DFT results

monoclinic HfO₂, pair made of Ta substituting for Hf and Ca substituting for Hf (Ta(Hf)–Ca(Hf)), charge -2, spin 1/2, about C1 symmetry, nucleus: Ta with 7 O at 1.96 to 2.26 Å, part of the defect and with the most spin / DD-PBE0 on HSE06 geometries / net spin on the atom (in its Voronoi cell) 0.658 electrons